Q: What does transition-state theory on r2SCAN+rVV10 give for an individual In adatom at the Au(111) B-step with triangular microfacets (remark: this method missed its lab check on barriers; only a scale, as the barrier is under 3 kT)?
A: The terrace site-to-site jump frequency per path at 25 °C is 6.6e+10 s⁻¹, the terrace site-to-site jump frequency per path at 100 °C is 1.2e+11 s⁻¹, the terrace site-to-site jump frequency per path at 250 °C is 2.2e+11 s⁻¹ and the terrace site-to-site jump frequency per path at 400 °C is 3.2e+11 s⁻¹.

Task: estimate the transition-state theory on RPBE with r2SCAN+rVV10's prefactor result for an individual Bi adatom at the Al(111) B-step with triangular microfacets (remark: the same calculation in r2SCAN+rVV10 missed its lab check on barriers; only a scale, as the barrier is under 3 kT).
Answer: terrace site-to-site jump frequency per path at 400 °C 7.5e+10 s⁻¹

Task: estimate the transition-state theory on RPBE with r2SCAN+rVV10's prefactor result for a single Sn adatom at a B step (with a triangular microfacet) of Cu(111) (remark: the same calculation in r2SCAN+rVV10 missed its lab check on barriers; only a scale, as the barrier is under 3 kT).
Answer: terrace site-to-site jump frequency per path at 25 °C 2.7e+11 s⁻¹, terrace site-to-site jump frequency per path at 100 °C 3.6e+11 s⁻¹, terrace site-to-site jump frequency per path at 250 °C 5e+11 s⁻¹ and terrace site-to-site jump frequency per path at 400 °C 6e+11 s⁻¹

Q: What does transition-state theory on PBEsol give for an individual Sn adatom at the Ru(0001) B-step with triangular microfacets (remark: the same calculation in r2SCAN+rVV10 missed its lab check on barriers)?
A: The terrace site-to-site jump frequency per path at 25 °C is 9.8e+09 s⁻¹ and the terrace site-to-site jump frequency per path at 100 °C is 2.7e+10 s⁻¹.

Task: estimate the transition-state theory on PBEsol result for one Cu adatom at the A step of Hf(0001), the step with a square microfacet (remark: the same calculation in r2SCAN+rVV10 missed its lab check on barriers; only a scale, as the barrier is under 3 kT).
Answer: terrace site-to-site jump frequency per path at 400 °C 1.4e+11 s⁻¹

Task: estimate the transition-state theory on RPBE with PBEsol's prefactor result for an individual Ag adatom at the Pt(111) B-step with triangular microfacets (remark: the same calculation in r2SCAN+rVV10 missed its lab check on barriers; the program warned about an electronic state).
Answer: terrace site-to-site jump frequency per path at 25 °C 4.7e+10 s⁻¹

Q: What does transition-state theory on PBEsol with r2SCAN+rVV10's prefactor give for one Sb adatom at the A step of Ag(111), the step with a square microfacet (remark: the same calculation in r2SCAN+rVV10 missed its lab check on barriers; only a scale, as the barrier is under 3 kT)?
A: The terrace site-to-site jump frequency per path at 100 °C is 1.5e+11 s⁻¹, the terrace site-to-site jump frequency per path at 250 °C is 3e+11 s⁻¹ and the terrace site-to-site jump frequency per path at 400 °C is 4.5e+11 s⁻¹.

Task: estimate the transition-state theory on RPBE with PBEsol's prefactor result for an individual Zn adatom at the Pd(111) B-step with triangular microfacets (remark: the same calculation in r2SCAN+rVV10 missed its lab check on barriers; the slab's magnetism may be an artefact).
Answer: terrace site-to-site jump frequency per path at 25 °C 3.3e+10 s⁻¹ and terrace site-to-site jump frequency per path at 100 °C 7.6e+10 s⁻¹